Calculated properties

Q: What does LDA give for polar orthorhombic (Pca21) Hf₀.₅Zr₀.₅O₂ with Ce on 6.25% of the cation sites ((111) thin film under 0% epitaxial strain, equal biaxial, one Hf₁₅Zr₁₅Ce₂O₆₄ SQS supercell, single-domain, Cartesian 1 along the longest lattice vector of the polar cell, 3 along +P with fluorite as the zero of polarization) (remark: not checked against measurements)?
A: The piezoelectric strain coefficient d33,f of a clamped thin film, normal to the film plane is -2.12 pm/V.

Q: What does PBEsol give for Hf₀.₅Zr₀.₅O₂ (polar orthorhombic Pca2₁) doped with Gd on 6.25% of the cation sublattice and charge-balanced by vacancies on 1.56% of O sites ((001) thin film under -2% epitaxial strain, equal biaxial, one Hf₁₅Zr₁₅Gd₂O₆₃ SQS supercell, single-domain, Cartesian 1 along the longest lattice vector of the polar cell, 3 along +P with fluorite as the zero of polarization) (remark: not checked against measurements)?
A: The piezoelectric strain coefficient d33,f of a clamped thin film, normal to the film plane is -2.39 pm/V.

Q: What does r2SCAN give for polar orthorhombic (Pca21) HfO₂ with Si on 6.25% of the cation sites ((001) thin film under 0% epitaxial strain, equal biaxial, one Hf₃₀Si₂O₆₄ SQS supercell, single-domain, Cartesian 1 along the longest lattice vector of the polar cell, 3 along +P with fluorite as the zero of polarization) (remark: not checked against measurements)?
A: The piezoelectric strain coefficient d33,f of a clamped thin film, normal to the film plane is -5.42 pm/V.

Q: What does PBEsol give for HfO₂ (polar orthorhombic Pca2₁) doped with Sr on 3.12% of the cation sublattice and charge-balanced by vacancies on 1.56% of O sites ((111) thin film under -3% epitaxial strain, equal biaxial, one Hf₃₁SrO₆₃ SQS supercell, single-domain, Cartesian 1 along the longest lattice vector of the polar cell, 3 along +P with fluorite as the zero of polarization) (remark: not checked against measurements)?
A: The piezoelectric strain coefficient d33,f of a clamped thin film, normal to the film plane is -4.47 pm/V.

Task: estimate the r2SCAN result for Hf₀.₅Zr₀.₅O₂ (polar orthorhombic Pca2₁) doped with Zn on 3.12% of the cation sublattice and charge-balanced by vacancies on 1.56% of O sites ((001) thin film under +2% epitaxial strain, equal biaxial, one Zr₁₆Hf₁₅ZnO₆₃ SQS supercell, single-domain, Cartesian 1 along the longest lattice vector of the polar cell, 3 along +P with fluorite as the zero of polarization) (remark: not checked against measurements).
Answer: piezoelectric strain coefficient d33,f of a clamped thin film, normal to the film plane -5.49 pm/V

Q: What does r2SCAN give for wurtzite AlN with Sc on 50% of the cation sites ((0001) film at -2% biaxial strain, one quasi-random Al24Sc24N48 cell, single domain) (remark: not checked against measurements)?
A: The piezoelectric strain coefficient d33,f of a clamped thin film, normal to the film plane is 14.72 pm/V.

Task: estimate the r2SCAN+rVV10 result for B-doped wurtzite GaN with B on 8.33% of cation sites ((0001) film, 0% biaxial strain, one Ga₄₄B₄N₄₈ SQS, single-domain) (remark: this method missed its lab check).
Answer: piezoelectric strain coefficient d33,f of a clamped thin film, normal to the film plane 1.43 pm/V

Task: estimate the r2SCAN+rVV10 result for ZrO₂ (polar orthorhombic Pca2₁) doped with Be on 3.12% of the cation sublattice and charge-balanced by vacancies on 1.56% of O sites ((001) thin film under -2% epitaxial strain, equal biaxial, one Zr₃₁BeO₆₃ SQS supercell, single-domain, Cartesian 1 along the longest lattice vector of the polar cell, 3 along +P with fluorite as the zero of polarization) (remark: not checked against measurements; functionals disagree widely).
Answer: piezoelectric strain coefficient d33,f of a clamped thin film, normal to the film plane -5.85 pm/V